Calculated properties

W3TiO8 (space group Pm, monoclinic) by r²SCAN+U => density ρ 9.27 g cm⁻³
brownmillerite-type Co2La2O5 by r²SCAN+U => density ρ 6.34 g cm⁻³, E_compound − E_competing phases 24 meV/atom
Mo2SiP (space group P-6m2, hexagonal) by r²SCAN => density ρ 7.14 g cm⁻³, E_compound − E_competing phases 65 meV/atom, E_coh 5.33 eV/atom, electronic density of states at the Fermi level N(EF) 0.47 per eV per atom
ordered In0.2Al0.8As (space group I-4, tetragonal) by r²SCAN+rVV10 => density ρ 4.19 g cm⁻³, E_compound − E_competing phases 1 meV/atom, E_coh 3.85 eV/atom